* TaAlCu$_{4}$ in F$\bar{4}$3m: SevenNet-l3i5 (machine-learned potential) (remark: without LO-TO splitting) maximum zone-center phonon frequency (no LO-TO splitting) 371 1/cm
* AgNi$_{2}$Cu$_{3}$ in P6/mmm: PET-OMat-S (machine-learned potential) (remark: without LO-TO splitting) maximum zone-center phonon frequency (no LO-TO splitting) 357 1/cm
* RaPbSO$_{6}$ in P312: DFT (r2SCAN) (remark: without LO-TO splitting) maximum zone-center phonon frequency (no LO-TO splitting) 705 1/cm
* SrSnTe$_{2}$ in R$\bar{3}$m: DFT-PBEsol (remark: without LO-TO splitting) maximum zone-center phonon frequency (no LO-TO splitting) 134 1/cm
* Cu$_{2}$In$_{4}$SbPSe$_{4}$ in C222, lattice fixed to that of Cu$_{2}$In$_{4}$SbPTe$_{4}$: PET-OMat-S (machine-learned potential) (remark: without LO-TO splitting) maximum zone-center phonon frequency (no LO-TO splitting) 238 1/cm
* AgGaTe2O8 in C2/m: DFT (r2SCAN) (remark: without LO-TO splitting) maximum zone-center phonon frequency (no LO-TO splitting) 853 1/cm
* BeZnSe$_{2}$ in I$\bar{4}$2d: DFT (r2SCAN) (remark: without LO-TO splitting) maximum zone-center phonon frequency (no LO-TO splitting) 512 1/cm
* Mg$_{2}$LaHgP$_{3}$ in P6$_{3}$/mmc: CHGNet 0.3.0 (machine-learned potential) (remark: without LO-TO splitting) maximum zone-center phonon frequency (no LO-TO splitting) 305 1/cm
* GaAlP$_{2}$ in P$\bar{4}$m2: DFT-PBEsol (remark: without LO-TO splitting) maximum zone-center phonon frequency (no LO-TO splitting) 451 1/cm
* ZrAgGa in F-43m: PET-OMat-S (machine-learned potential) (remark: without LO-TO splitting) maximum zone-center phonon frequency (no LO-TO splitting) 199 1/cm
* ScCuCoGa in F$\bar{4}$3m: DFT (r2SCAN) (remark: doubtful: a missing or small moment may come from starting with too little spin, or none; without LO-TO splitting) maximum zone-center phonon frequency (no LO-TO splitting) 277 1/cm
* Sc$_{4}$As$_{3}$Se in Pm$\bar{3}$m: SevenNet-l3i5 (machine-learned potential) (remark: without LO-TO splitting) maximum zone-center phonon frequency (no LO-TO splitting) 212 1/cm
* CaCu$_{2}$Sn in R$\bar{3}$m: DFT (r2SCAN) (remark: without LO-TO splitting) maximum zone-center phonon frequency (no LO-TO splitting) 207 1/cm
* ZrHf$_{2}$Mo in P4/mmm: PET-OMat-S (machine-learned potential) (remark: without LO-TO splitting) maximum zone-center phonon frequency (no LO-TO splitting) 156 1/cm
* In$_{3}$Ga$_{5}$P$_{8}$ in P3m1: DFT-PBEsol (remark: without LO-TO splitting) maximum zone-center phonon frequency (no LO-TO splitting) 378 1/cm
* EuAgTeF in P4/nmm: hybrid DFT (HSE06) (remark: without LO-TO splitting) maximum zone-center phonon frequency (no LO-TO splitting) 251 1/cm
* Ir$_{2}$Ni in P$\bar{3}$m1, under uniaxial strain of -2% in the [11$\bar{2}$0] direction: hybrid DFT (HSE06) (remark: without LO-TO splitting) maximum zone-center phonon frequency (no LO-TO splitting) 262 1/cm
* Mg$_{2}$TaN$_{3}$ in C2/m: DFT-PBEsol (remark: without LO-TO splitting) maximum zone-center phonon frequency (no LO-TO splitting) 713 1/cm
* Nb3Fe in Fm-3m, on the lattice of Nb3Ru: DFT (r2SCAN) (remark: without LO-TO splitting) maximum zone-center phonon frequency (no LO-TO splitting) 224 1/cm
* YAl$_{2}$ScO$_{6}$ in P1: DFT-PBEsol (remark: without LO-TO splitting) maximum zone-center phonon frequency (no LO-TO splitting) 750 1/cm
* In$_{4}$GaN$_{4}$Sb in R3m: DFT (r2SCAN) (remark: without LO-TO splitting) maximum zone-center phonon frequency (no LO-TO splitting) 683 1/cm
* Sr2AuP in R-3m: DFT (r2SCAN) (remark: without LO-TO splitting) maximum zone-center phonon frequency (no LO-TO splitting) 216 1/cm
* FeSi-type ruthenium monosilicide in P2$_{1}$3: CHGNet 0.3.0 (machine-learned potential) (remark: without LO-TO splitting) maximum zone-center phonon frequency (no LO-TO splitting) 235 1/cm
* SrPdIrGe$_{2}$ in I$\bar{4}$m2: PET-OMat-S (machine-learned potential) (remark: without LO-TO splitting) maximum zone-center phonon frequency (no LO-TO splitting) 211 1/cm